Computed values

Tricarbonyl(trimethylenemethane)ruthenium adsorbed on a full inhibitor layer of bis(dimethylamino)dimethylsilane (bound by SiMe2(NMe2)2 → SiC4H12N* + C2H6N*; 1.3 per nm²) on bare C54-TiSi2(001) slab (cell footprint 1.57 nm²) was studied in optB88-vdW//r2SCAN+rVV10 (remark: not checked against measurements; includes a rearrangement of the surface; the adsorbed molecule has taken so much charge that it has all but reacted; the slab has a lower form), where its adsorption energy for molecular (undissociated) adsorption, negative if favorable equals -1.43 eV.

Within r2SCAN+rVV10, MoCl5 adsorbed on a full inhibitor layer of trimethoxy(propyl)silane (bound by Si(nPr)(OMe)3 → SiC6H15O3* + ½ H2; 1.4 per nm²), less one molecule per cell, on clean (0001) surface of cobalt (cell footprint 1.47 nm²) (remark: not checked against measurements) is found to have an adsorption energy for molecular (undissociated) adsorption, negative if favorable of -4.92 eV.

Within rev-vdW-DF2//r2SCAN+rVV10, (tert-butylimido)tris(dimethylamido)tantalum adsorbed on a full inhibitor layer of aniline (bound by aniline → C6H6N* + ½ H2; 2.6 per nm²), less one molecule per cell, on bare Mo(110) (1.54 nm² cell) (remark: not checked against measurements; its electronic state is in doubt) is found to have an adsorption energy for molecular (undissociated) adsorption, negative if favorable of -0.95 eV.

Within optB88-vdW//r2SCAN+rVV10, bis(ethylcyclopentadienyl)ruthenium adsorbed on a full inhibitor layer of bis(dimethylamino)dimethylsilane (bound by SiMe2(NMe2)2 + H* → SiC4H12N* + C2H7N; 1.9 per nm²), less one molecule per cell, on disordered RuO2 layer on Ru(0001), with 3.8 OH per nm² (a model of ruthenium's native oxide) (1.57 nm² cell) (remark: not checked against measurements; its electronic state is in doubt; one patch of a glass that a learned potential made) is found to have an adsorption energy for molecular (undissociated) adsorption, negative if favorable of -1.19 eV.

Within optB88-vdW//r2SCAN+rVV10, MoO2Cl2 adsorbed on a full inhibitor layer of octylphosphonic acid (bound by OctPO3H2 + NH2* → PC8H18O3* + NH3; 4.3 per nm²) on non-crystalline Si3N4 with 4.3 surface NH2 and 4.3 surface NH per square nanometer (cell footprint 1.16 nm²) (remark: not checked against measurements; one patch of a glass that a learned potential made; the slab has a lower form) is found to have an adsorption energy for molecular (undissociated) adsorption, negative if favorable of -0.48 eV.

(1-ethyl-1,4-cyclohexadiene)(ethylbenzene)ruthenium adsorbed on a-Si2N2O (NH2: 1.7 nm⁻², OH: 3.4 nm⁻², NH: 3.4 nm⁻²) (cell footprint 1.18 nm²) was studied in rev-vdW-DF2//r2SCAN+rVV10 (remark: not checked against measurements; one patch of a glass that a learned potential made; the slab has a lower form), where its adsorption energy for molecular (undissociated) adsorption, negative if favorable equals -0.84 eV.

Bis(cyclopentadienyl)nickel adsorbed on dimerized Si(100)-(2×1) surface saturated with one H atom per dimer atom (cell footprint 1.18 nm²) was studied in r2SCAN+rVV10 (remark: not checked against measurements), where its adsorption energy for molecular (undissociated) adsorption, negative if favorable equals -0.49 eV.

MoCl5 adsorbed on a full inhibitor layer of pentanenitrile (bound by BuCN → C5H8N* + ½ H2; 2.8 per nm²) on TiN(100) (clean surface) (cell footprint 1.78 nm²) was studied in optB88-vdW//r2SCAN+rVV10 (remark: not checked against measurements), where its adsorption energy for molecular (undissociated) adsorption, negative if favorable equals -3.23 eV.

Within optB88-vdW//r2SCAN+rVV10, bis(ethylcyclopentadienyl)ruthenium adsorbed on a full inhibitor layer of octylphosphonic acid (bound by OctPO3H2 → PC8H18O3* + ½ H2; 5.4 per nm²), less one molecule per cell, on clean (111) surface of copper (cell footprint 1.48 nm²) (remark: not checked against measurements; the reference layer relaxed to a lower form) is found to have an adsorption energy for molecular (undissociated) adsorption, negative if favorable of -0.65 eV.

RuO4 adsorbed on a full inhibitor layer of benzenethiol (bound by PhSH → C6H5S* + ½ H2; 1.9 per nm²), less one molecule per cell, on bare Ru(0001) (1.57 nm² cell) was studied in optB88-vdW//r2SCAN+rVV10 (remark: not checked against measurements), where its adsorption energy for molecular (undissociated) adsorption, negative if favorable equals -4.15 eV.

H2O adsorbed on a full inhibitor layer of trimethoxy(phenyl)silane (bound by SiPh(OMe)3 + H* → SiC8H11O2* + CH4O; 2.1 per nm²) on a-SiO2 with a surface OH coverage of 4.1 per nm² (cell footprint 1.45 nm²) was studied in ωB97M-V//r2SCAN+rVV10 (remark: r2SCAN+rVV10 missed its lab check on layers' densities and losses; one patch of a glass that a learned potential made; the slab has a lower form), where its adsorption energy for molecular (undissociated) adsorption, negative if favorable equals -0.69 eV.

Within HSE06-D3(BJ)//r2SCAN+rVV10, H2O adsorbed on a full inhibitor layer of butylphosphonic acid (bound by BuPO3H2 + OH* → PC4H10O3* + H2O; 5.4 per nm²) on a-Al2O3 with a surface OH coverage of 7.2 per nm² (cell footprint 1.11 nm²) (remark: r2SCAN+rVV10 missed its lab check on layers' densities and losses; one patch of a glass that a learned potential made; the reference surface relaxed to a lower form; the slab has a lower form) is found to have an adsorption energy for molecular (undissociated) adsorption, negative if favorable of -0.35 eV.